Computed values

Compound & Symmetry & Case & Theory & Result & measured \\
\hline
Pb2IrO6 & Pnnm & - & r2SCAN & shear modulus 41 GPa; Young's modulus 106 GPa & - \\
Mg₃Nb₄O₁₂F₂ & R3̄m & - & r2SCAN & net magnetic moment 0.00 μB/atom & - \\
Sc₅Ge₄(201) & Cmce & - & r2SCAN & work function 3.91 eV & - \\
Zr₈C₃N₂ & C2/m & Nᵢ center & r2SCAN & binding energy of one added N atom 4.23 eV; volume that one added N atom takes up -3.4 Å³; change of the cell's net moment with one N atom added 0.00 μB & - \\
Ni2Sn & P63/mmc & - & r2SCAN & density 9.61 g/cm³; energy above competing phases 88 meV/atom; cohesive energy 4.25 eV/atom; states at Fermi level 0.60 per eV per atom & - \\
ZnGa₂GeN₄ & I4̄2m & - & G₀W₀@r2SCAN (with r2SCAN's spin-orbit coupling added) & calculated least direct gap by G0W0 with spin-orbit coupling 3.19 eV; calculated excess of the least direct gap over the band gap by G0W0 with spin-orbit coupling 0.00 eV & - \\
SrUO₃ & Pnma & - & r2SCAN & formation energy -3.42 eV/atom & formation enthalpy = -1672.6 kJ/mol (298.15 K) \\
Pb₅Zr₄TiO₁₅ & Cm & - & HSE06 & calculated band gap with spin-orbit coupling 3.79 eV; density 7.84 g/cm³; energy above competing phases 41 meV/atom & - \\